| Formula | System | Functional | Remark | Result |
|---|---|---|---|---|
| uncovered, distorted (100) face of TaN in its cubic phase | B atom (bonded to 3 Cl, and to N of the surface) of intact adsorbed BCl3, adsorbate coverage of 0.65 per nm² | r2SCAN ΔSCF on r2SCAN+rVV10 geometries | not checked against measurements; the thin slab distorts; the surface is metastable, as it has a lower form; the slab is probably too thin, so it may be 0.4 eV off; a bond of the surface opens | work-function-corrected B 1s binding energy shift vs. B with 3 bonded Cl neighbours in BCl3 vapour (Φ of the adsorbate-free surface added) -3.70 eV; boron 1s chemical shift (initial-state part, relative to boron bonded to 3 Cl in BCl3 vapour, after adding the work function of the surface without adsorbates) -1.05 eV; final-state (FS) term of the B 1s CLS (ref. B bound to 3 Cl in BCl3 gas, adsorbate-free surface WF added) -2.65 eV |
| 4H-silicon carbide | B replacing C paired with Sc replacing Si (BC–ScSi), 4H polytype, charge 0, on the C site with 4 Si at 1.88 to 1.90 Å and the Si site with 4 C at 1.88 to 1.89 Å, atom: B with 3 Si at 1.91 to 1.96 Å and 1 Sc at 2.22 Å, part of the defect | HSE06 ΔSCF on r2SCAN geometries | such values missed their lab check, which had only other elements | B 1s BE shift referenced to the boron-on-silicon defect with charge -1 -1.08 eV |
| hexagonal boron nitride | Si replacing B paired with a N-site vacancy (SiB–VN), at the measured lattice, charge +2, atom: B with 2 N at 1.39 to 1.40 Å, 1.5 Å from the defect | PBEsol ΔSCF on r2SCAN geometries | such values missed their lab check, which had only other elements | B 1s core-level shift relative to the perfect crystal 2.47 eV |
| Si0.5Ge0.5(100)-(2×1), with one H on each dimer atom | B atom (in BCl2; bonded to 2 Cl, and to Si of the surface) of the adsorbed product of the step Si-H* + BCl3 → Si-BCl2* + HCl, coverage 0.82 per nm² | PBEsol ΔSCF on r2SCAN+rVV10 geometries | not checked against measurements; one random arrangement of the alloy; the product may have lower forms; less sure, as electrons probably drifted into a level that the hole pulls down | ΔBE(B 1s) vs. gas-phase BCl3 (reference B bonded to 3 Cl) -4.21 eV |
| amorphous HfO2 surface with OH at an areal density of 6.7 nm⁻² | B atom (bonded to 3 H, and to O of the surface) of intact adsorbed BH3, adsorbate coverage of 0.84 per nm² | r2SCAN ΔSCF on r2SCAN+rVV10 geometries | not checked against measurements; one small patch, and a learned potential made the glass | ΔBE(B 1s) vs. gas-phase BH3 (reference B bonded to 3 H) -3.83 eV; B 1s BE shift, initial-state part (reference: B bonded to 3 H in gas-phase BH3) -0.73 eV; final-state contribution to the B 1s core-level shift relative to B bonded to 3 H in gas-phase BH3 -3.10 eV |
| non-crystalline Si3N4 with 4.3 F and 4.3 NH terminations per nm² | B atom (bonded to 3 Cl, and to N of the surface) of intact adsorbed BCl3, adsorbate coverage of 0.86 per nm² | HSE06 ΔSCF on r2SCAN+rVV10 geometries | not checked against measurements; one small patch, and a learned potential made the glass; the surface is metastable, as it has a lower form | ΔBE(B 1s) vs. gas-phase BCl3 (reference B bonded to 3 Cl) -2.90 eV |
| clean MgO(100) | B atom (in B2H6; bonded to 4 H) of reacted B2H6 (rearranged), adsorbate coverage of 0.71 per nm² | r2SCAN ΔSCF on r2SCAN+rVV10 geometries | not checked against measurements; other products may be lower | B 1s binding energy shift relative to B bonded to 4 H and B in gas-phase B2H6 -3.72 eV; initial-state contribution to the B 1s core-level shift relative to B bonded to 4 H and B in gas-phase B2H6 -2.00 eV; final-state contribution to the B 1s core-level shift relative to B bonded to 4 H and B in gas-phase B2H6 -1.72 eV |
| bare (101) surface of anatase TiO2 | B atom (bonded to 3 F, and to O of the surface) of intact adsorbed BF3, adsorbate coverage of 0.86 per nm² | PBEsol ΔSCF on r2SCAN+rVV10 geometries | not checked against measurements | ΔBE(B 1s) vs. gas-phase BF3 (reference B bonded to 3 F) -3.83 eV |
| adsorbate-free Cu(111) | B atom (in B2H5; bonded to 3 H and B, and to 3 Cu of the surface) of the adsorbed product of the step B2H6 → H* + B2H5* (B2H6 dissociates at its B-H bond), adsorbate coverage of 1.14 per nm² | RPBE ΔSCF on r2SCAN+rVV10 geometries | not checked against measurements; the product may have lower forms | work-function-corrected B 1s BE shift (adsorbate-free surface Φ added) relative to B bonded to 4 H and B in gas-phase B2H6 -2.55 eV |
| zincblende gallium arsenide | B replacing Ga paired with Te replacing As (BGa–TeAs), charge +1, atom: B with 3 As at 2.15 Å and 1 Te at 2.39 Å, part of the defect | PBEsol ΔSCF on r2SCAN geometries | such values missed their lab check, which had only other elements; one k-point can split like atoms by about 0.3 eV | B 1s BE shift referenced to the boron-on-gallium defect with charge 0 0.42 eV |